bare (0001) surface of θ-TaN ending in an Ta layer, ordered monolayer of the amine C6H7N (R-NH2 → RNH2*, R = phenyl), 3.36 molecules/nm², 1 per cell | BEEF-vdW on rev-vdW-DF2 geometries (remark: not checked against measurements; the uncoated surface has a lower, rebuilt form; a ring has leant over, and binds through its carbons) | reaction energy per molecule (from the uncoated surface and the gas, negative if favourable) -1.90 eV
the gas-phase dissociation ZrH(vinyl)3⁺ (rearranged) → ZrH(vinyl)2 + C2H3⁺ | ωB97M-V//ωB97X-D3(BJ) (remark: not checked against measurements) | dissociation energy at 0 K 6.02 eV
C54-TiSi2(111) surface step SiH3Cl(a) → SiH2Cl(a) + H(a) (Si-terminated, 4.4 CH3CH(CH3)O/nm² preadsorbed), simulation cell of 1.36 nm² in the surface plane | harmonic transition-state theory on rev-vdW-DF2 (remark: this method missed its lab check on clean surfaces' barriers; the layer has a lower arrangement that the search missed; the surface itself rearranges; counts from the reactant's rearranged layer; the top may be too high, as its layer is in a higher form than the reactant's; the search may have missed a lower arrangement of the layer; any barrier to entering the layer is left out) | log10 of the reaction probability per collision from the gas (300 °C, if the layer doesn't block it) -6.3
(Ga, P) co-doped rutile TiO2 with 1 Ga and 1 P on Ti sites in 16 formula units, most favorable arrangement found, P1 symmetry, no external stress | DD-PBE0 on r2SCAN+rVV10 geometries (remark: not checked against measurements; the rutile cell can't hold a distortion that may lower it) | theoretical band gap 3.33 eV
Pt, Ag–vacancy pair moving on the Pt sublattice, path: the lowest for long-range travel | DFT (PBEsol) | migration barrier 1.31 eV
3C-SiC in F-43m, N(i) center, 3C polytype, charge 0, C2v symmetry, local vibrational mode: the highest of 4, mainly a stretch of C-N | RPBE at r2SCAN's lattice | harmonic wavenumber 1295 cm-1
InP (F-43m) with Ti on 3.12% of the In sites (6.1×10²⁰ cm⁻³), periodic array of neutral dopants, at the undoped r2SCAN+rVV10 lattice, site symmetry -42m, no spin-orbit coupling | LAK on r2SCAN geometries (remark: not checked against measurements; another form is close in energy, and other methods may prefer it) | theoretical mean energy of the second-lowest majority-spin impurity band in the gap (above the valence band edge) 1.52 eV | theoretical bottom of the second-lowest majority-spin impurity band in the gap (above the valence band edge) 1.48 eV | theoretical top of the second-lowest majority-spin impurity band in the gap (above the valence band edge) 1.56 eV | filling of the second-lowest majority-spin impurity band in the gap 0.0 % | share on Ti of the second-lowest majority-spin impurity band in the gap 78 % | share on Ti's neighbors of the second-lowest majority-spin impurity band in the gap 4 %
AlN, Zr(Al)-Si(Al), charge +1, spin 1/2, about C1 symmetry, nucleus: Al with 4 N at 1.86 to 1.95 Å, 3.27 Å from the atom with the most spin | r2SCAN on HSE06 geometries | net spin on the atom (in its Voronoi cell) 0.011 electrons